r2SCAN meta-GGA gives a Sb_Hf center in hafnium metal [P6_3/mmc] a μ(Sb) of 0 μ_B, a defect relaxation volume of -2.8 Å3 and a minimum Sb-Hf distance of 3.12 Å.